W11MoTa24 (Cm) by GGA-PBEsol → DOS near EF (about ±0.4 eV) 0.911 states/eV per atom
Pd8Pt2Rh (C2/m) by HSE → theoretical energy band gap 0.00 eV
Ta4Sr3O12 (Im-3), neutral Sr vacancy (V_Sr), 38 atoms per supercell, pure elements as reference by GGA-PBEsol → E_form 2.58 eV
M-NbYO4, Cd replacing Y (Cd_Y), 1 out of 4 by r²SCAN → unit-cell parameter a 7.135 Å, lattice parameter b 10.98 Å, unit-cell parameter c 5.098 Å, average nearest-neighbor distance at the 8-coordinate dopant site 2.406 Å, relative variation of the volume per atom 0.382 %